[r2SCAN] MgHfS2 (space group P63/mmc): mean atomic volume = 17.1 Å³ per atom
[r²SCAN+rVV10, harmonic] SnCaS₂ (space group P4/mmm, #123): lowest zone-center optical phonon frequency from r2SCAN (imaginary modes shown as negative) = -51 1/cm, r2SCAN frequency of the highest-lying Γ phonon before the LO-TO correction = 234 1/cm, lowest r2SCAN vibrational frequency among modes that double the unit cell (negative for an imaginary mode) = -69 1/cm, r2SCAN most negative phonon frequency (0 if no imaginary modes) = -69 1/cm, highest frequency in the r²SCAN phonon dispersion = 287 1/cm
[r²SCAN+rVV10] ScLuTeO₆ (space group P312, #149): E_form = -2.74 eV/atom
[r2SCAN] Li2CaSi (space group Fm-3m): highest zone-centre vibrational wavenumber excluding the longitudinal-optical (LO) shift = 355 1/cm, lowest optical phonon frequency = 184 1/cm, root-mean-square vibrational frequency = 265 1/cm
[r2SCAN] Os₂LaSrN₄ (space group P4/mmm, #123): E_form = -0.73 eV/atom
[PBE] Cd₂Mg₂Ca (space group P4/mbm, #127): net magnetization = 0.00 μB per atom
[PBEsol, from the optical spectrum] Ir₂KP₂ (space group I4/mmm, #139), wavelength: 633, thickness: 10: plasma frequency of the conduction electrons = 3.52 eV
[r2SCAN] TaHfCAs (space group P-3m1, #164): E_form = -0.92 eV/atom
[r2SCAN] PMW (space group Pmn2₁, #31): crystallographic density Dx = 9.17 g/cm^3, E_hull (compound itself excluded from the hull) = -4 meV per atom, crystal binding energy relative to isolated atoms = 5.34 eV/atom; vs lab value: Pb2MgWO6 (C2221): density = 9190 kg/m³
[HSE06] CoLiK₂H₆ (space group P-3m1, #164): calculated smallest direct band-gap energy Eg,dir = 4.54 eV
[r²SCAN, of the electrons alone, at long wavelengths] Sr3CaF8 (space group Pm-3m): refr. index = 1.473, linear birefringence = 0.000
[r²SCAN+rVV10] SrScAs (space group I4/mmm): E_form = -1.10 eV/atom